Simulation summary

hcp Hf in P63/mmc, No. 194 by PBEsol → average DOS within approximately ±0.2 eV of the Fermi level 0.821 states/eV per atom, mean carrier speed at the Fermi energy 3.507 10⁵ m/s
tetragonal TaV2Ge2 in P4/mbm, No. 127, -1% strain applied along the [100] axis by r2SCAN → average DOS within approximately ±0.2 eV of the Fermi level 0.673 states/eV per atom, ΔE vs. the undeformed cell -2.127 meV per atom, stress along the uniaxial loading direction (positive for tension) 0.593 GPa